Calculated properties

1. reaction Bi(NH2)3(g) + e⁻ → Bi(NH2)2(g) + NH2⁻(g): PBE0-D3(BJ)//ωB97X-D3(BJ) (remark: not checked against measurements) 0 K thermochemical limit for the reaction 1.89 eV
2. gas-phase dissociative electron attachment e⁻ + AlMe2(NEt2) → AlMe2⁻ + NEt2: B2GP-PLYP-D3(BJ)//ωB97X-D3(BJ) (remark: not checked against measurements) 0 K thermochemical limit for the reaction 3.24 eV